Calculated properties

We ran r2SCAN on TiCu2Au (Pmmn) and found that its shear modulus G is 57 GPa and its Young's modulus E is 154 GPa.
We ran r2SCAN+rVV10 on half-Heusler LiMnAs and found that its shear modulus G is 40 GPa and its Young's modulus E is 98 GPa.
We ran r2SCAN on ZrNiSi (Pnma) and found that its shear modulus G is 108 GPa and its Young's modulus E is 267 GPa.
We ran r2SCAN on Na2BeB2O5 (P2_1) and found that its shear modulus G is 45 GPa and its Young's modulus E is 119 GPa.
When Ni3Fe2GeO8 (R-3m) is calculated with r2SCAN+U, the shear modulus G is 78 GPa and the Young's modulus E is 207 GPa.
We ran r2SCAN on Cu2ZnSiSeS3 (Cm) and found that its shear modulus G is 36 GPa and its Young's modulus E is 96 GPa.
We ran r2SCAN on Ti3V2MoB12 (P6/mmm) and found that its shear modulus G is 251 GPa and its Young's modulus E is 581 GPa.
We ran r2SCAN on PtGe2O6 (P42/mnm) (no spin) and found that its shear modulus G is 123 GPa and its Young's modulus E is 319 GPa.